{"compound": "gaseous Ni(CO)3(PMe3)", "system": "name: tricarbonyl(trimethylphosphine)nickel", "method": "ωB97M-V//ωB97X-D3(BJ)", "remark": "not checked against measurements; the double hybrid and the other functionals disagree; the ion is at best metastable; a dipole-bound anion wouldn't show in this basis", "adiabatic electron affinity (the anion is in loosely held pieces) [eV]": -0.12}
{"compound": "gaseous AgO", "system": "name: silver monoxide", "method": "r2SCAN-D4//ωB97X-D3(BJ)", "adiabatic electron affinity [eV]": 1.38}
{"compound": "gaseous W(CO)3(py)", "system": "name: tricarbonyl(pyridine)tungsten", "method": "ωB97M-V//ωB97X-D3(BJ)", "remark": "not checked against measurements", "adiabatic electron affinity [eV]": 1.72}
{"compound": "gaseous MoCp", "system": "name: (cyclopentadienyl)molybdenum", "method": "CCSD(T)//ωB97X-D3(BJ)", "adiabatic electron affinity [eV]": 1.12}
{"compound": "gaseous HfO", "system": "name: hafnium monoxide", "method": "ωB97M-V//ωB97X-D3(BJ)", "remark": "includes a large, rough spin-orbit shift", "adiabatic electron affinity [eV]": 0.52}
{"compound": "gaseous YPhCl", "system": "name: chloro(phenyl)yttrium", "method": "ωB97M-V//ωB97X-D3(BJ)", "remark": "not checked against measurements", "adiabatic electron affinity (the anion is rearranged) [eV]": 1.19}
{"compound": "gaseous W(CO)4(NCMe)", "system": "name: (acetonitrile)tetracarbonyltungsten", "method": "r2SCAN-D4//ωB97X-D3(BJ)", "remark": "not checked against measurements; the ion may have a lower form", "adiabatic electron affinity [eV]": 1.74}
{"compound": "gaseous ZrF4(PH3)", "system": "name: tetrafluoro(phosphine)zirconium", "method": "ωB97M-V//ωB97X-D3(BJ)", "remark": "not checked against measurements", "adiabatic electron affinity (the anion is in loosely held pieces) [eV]": 0.35, "anion vertical detachment energy (the anion is in loosely held pieces) [eV]": 2.00}
{"compound": "gaseous Sc(tBu)Cl", "system": "name: (tert-butyl)chloroscandium", "method": "ωB97M-V//ωB97X-D3(BJ)", "remark": "not checked against measurements", "adiabatic electron affinity (the anion is rearranged) [eV]": 0.92}
{"compound": "gaseous W(CO)5", "system": "name: pentacarbonyltungsten", "method": "ωB97M-V//ωB97X-D3(BJ)", "adiabatic electron affinity [eV]": 2.07}